formula  system  functional  remark  NQCC C_Q for ¹⁷O [MHz]
amorphous InGaZnO_x (In/Ga/Zn molar ratio 2/1/2)  O atom (bonded to 2 In and 2 Zn at 1.98 to 2.27 Å), defect-free, quenched sample 5  r2SCAN with semicore states  such values missed their lab check; a learned potential made the glass  6.06
amorphous In2O3  O atom (bonded to 4 In; 3.63 Å from the defect) at an O vacancy (charge +2; the missing O was bonded to 3 In; nearest metals In at 2.0 Å, In at 2.1 Å, In at 2.2 Å, In at 3.4 Å and In at 3.6 Å)  LAK on r2SCAN geometries  such values missed their lab check; a learned potential made the glass  -1.39